When Pb_In in In2ScZr9 (P4/mmm, no. 123) (sublattice concentration 1/4) is calculated with MACE-MPA-0 (machine-learned potential), the substitution energy is 0.3 eV.
When Cd_W in Al12W (Im-3, no. 204) (sublattice concentration 1/4) is calculated with r2SCAN+SOC (remark: doubtful: it includes the strain energy of another functional's geometry), the substitution energy is 2.2 eV.
When Nb_Sc in Fe4GaSc (F-43m, no. 216) (sublattice concentration 1/4) is calculated with HSE06 (remark: doubtful: it includes the strain energy of another functional's geometry), the substitution energy is 0.9 eV.
We ran OFR2 on In_Sn in GaMg9Sn2 (P4/mmm, no. 123) (sublattice concentration 1/8) (remark: doubtful: it includes the strain energy of another functional's geometry) and found that its substitution energy is 0.2 eV.
We ran MS-PBEl on Pt_Pd (site 4 of 5) in FePd14Ta (P4/mmm, no. 123) (sublattice concentration 1/28) (remark: doubtful: it includes the strain energy of another functional's geometry) and found that its substitution energy is -0.3 eV.
When Te_Sb in BrSbSr2 (R-3m, no. 166) (sublattice concentration 1/7) is calculated with PBEsol (remark: doubtful), the substitution energy is -1.0 eV.
We ran PET-MAD-S 1.6 (machine-learned potential) on In_Cd in CdSe2Sn (P4/mmm, no. 123) (sublattice concentration 1/8) and found that its substitution energy is 0.1 eV.
We ran r²SCAN on Cd_In (site 1 of 2) in AlAs3In2 (P6_3mc, no. 186) (sublattice concentration 1/16) and found that its substitution energy is 0.9 eV.
When Br substituting for S (next to 1 Hf, 1 Sn and 1 Zr) in HfZrSn2S8 (C2/m) (1 in 32) is calculated with HSE06, the substitution energy is -0.4 eV.
We ran rev-vdW-DF2 on Ru_Ti (7-fold site) in Se4Ti5 (I4/m, no. 87) (sublattice concentration 1/15) (remark: doubtful: it includes the strain energy of another functional's geometry) and found that its substitution energy is 1.6 eV.
When Co_Fe in Fe2RbTe3 (C222_1, no. 20) (sublattice concentration 1/8) is calculated with PBEsol (remark: doubtful: it relaxed to a cell whose proportions differ from the given one's by over 8%), the substitution energy is 0.1 eV.
When Sb_As in ordered InP0.75As0.25 (Pmm2, no. 25) (sublattice concentration 1/4) is calculated with rev-vdW-DF2 (remark: doubtful: it includes the strain energy of another functional's geometry), the substitution energy is 0.5 eV.
When Sc_Zr in S4SnZr (P2_1, no. 4) (sublattice concentration 1/4) is calculated with PET-OMat-S (machine-learned potential), the substitution energy is 0.5 eV.
When Sr_K in Ag3KRb2Sb2 (R-3m, no. 166) (sublattice concentration 1/4) is calculated with PET-MAD-S 1.6 (machine-learned potential), the substitution energy is 0.0 eV.
When Sn substituting for Si (next to 3 Pd, 1 Si and 5 Ti) in Ti2PdSi2 (C2/m) (1 in 12) is calculated with r²SCAN, the substitution energy is 2.1 eV.
We ran PET-OMat-S (machine-learned potential) on La_Ca in CaRuZn (C2/m, no. 12) (sublattice concentration 1/12) and found that its substitution energy is -0.3 eV.